In4Ga3P5Sb2 in R3m / PET-OMat-S (machine-learned potential) / cell volume per atom: 21.6 Å3/atom
Ba5Ga5Sn in P-6m2, +3.6% biaxial strain in the (0001) plane / DFT-PBEsol / cell volume per atom: 31.0 Å3/atom
SiGeS4 in I-4 / DFT-r2SCAN / cell volume per atom: 23.2 Å3/atom
TaNb2Ni2Al7 in Cm, -1.5% uniaxial strain along [010] / DFT-PBEsol / cell volume per atom: 14.8 Å3/atom